DFT results

| Formula | Space group | Case | Functional | Remark | Result |
|---|---|---|---|---|---|
| ordered PdSi0.5Ge0.5 | Pmc21 | 1 + 1 superlattice | rVV10 | doubtful: it includes the strain energy of another functional's geometry | ΔE_f -0.38 eV atom⁻¹ |
| HfScN2 | P4/mmm | 1 + 1 superlattice | WC | - | theoretical energy gap 0.00 eV |